Within PBEsol, NbMnCoAl (space group F$\bar{4}$3m) (-1% biaxial strain parallel to (001)) is found to have an energy relative to the unstrained structure of 3.406 meV per atom and a mean in-plane stress σ$_{∥}$ (positive = tensile) of -4.122 GPa.

VP (space group Fm$\bar{3}$m) was studied in RPBE (remark: doubtful), where its density of electronic states g(E) within roughly 0.2 eV on either side of the Fermi level equals 1.144 states/eV per atom and its average band velocity magnitude at E$_{F}$ equals 3.873 10⁵ m/s.